Computed values

## CsCuSe (Cmcm)
r2SCAN meta-GGA results
static dielectric constant: 7.0

## Zn₂SiO₄ phase II, at 6 GPa
r2SCAN meta-GGA results
static dielectric constant: 9.8
expt.: Zn2SiO4 (willemite, R-3) at ambient pressure: static permittivity = 6.6 (ceramic, at microwave frequency)

## tilasite (CaMgAsO₄F), at 8 GPa
GGA-PBEsol results
static dielectric constant: 10.2

## GaAl₄P₂As₃ (I4̄m2), +0.75% uniaxial strain along [110]
GGA-PBEsol results
static dielectric constant: 11.6

## KAlSbH (R3m), -2% biaxial strain in the (0001) plane
r2SCAN meta-GGA results
static dielectric constant: 8.8

## spinel Mg₂SiO₄
r²SCAN+D3(BJ) results
static dielectric constant: 7.4
expt.: Mg2SiO4 (forsterite, Pnma): static permittivity = 6.4 (293 K)

## K₂SnSe₃ (P1̄), -1.5% biaxial strain in the (001) plane, other dimensions held
GGA-PBEsol results
static dielectric constant: 8.7

## Rb₂InBiI₆ (R3̄), -1.2% biaxial strain in the (11-20) plane
GGA-PBEsol results
remark: doubtful
static dielectric constant: 19.1